First-principles data

octafluorocyclobutane adsorbed on fluorinated β-Ga2O3(010), with 2.9 terminal F and 8.7 bridging F per nm², molecularly adsorbed at 0.73 per nm² by r2SCAN+rVV10 (remark: the surface is metastable, as it has a lower form) -> nearest nonbonded approach of adsorbate F to surface Ga 2.53 Å, largest change in carbon-fluorine bond length on adsorption 0.021 Å